orthorhombic Zn2PtBa (space group Cmcm) was studied in r2SCAN, where its formation energy equals -0.6 eV per atom.
Within r2SCAN, hexagonal Al3CuNiCoZr3 (space group P-6) is found to have a mean Bader charge on zirconium atoms of 1.45 e, a mean Bader charge on cobalt atoms of -2.07 e, a mean Bader charge on nickel atoms of -3.04 e, a mean Bader charge on copper atoms of -1.82 e and a mean Bader charge on aluminum atoms of 0.86 e.